Computed values

r2SCAN run on Sc5TiN6 (scandium titanium nitride) (C2/m) finished: net moment = 0.00 μB/atom
r²SCAN+rVV10 run on In4Hg2O2S5Cl2 (Pm) finished: density = 5.38 g/cm³, energy above competing phases = 41 meV/atom, cohesive energy = 3.37 eV/atom
HSE06+D3 run on GaIn2AsSe3 (P3m1) finished: calculated least direct gap = 1.40 eV, calculated band gap with spin-orbit coupling = 1.24 eV, density = 5.79 g/cm³, energy above competing phases = 1 meV/atom
DD-RSH-CAM with spin-orbit coupling run on NbTiO3N (P21) finished: calculated excess of the least direct gap over the band gap by DD-RSH-CAM = 0.15 eV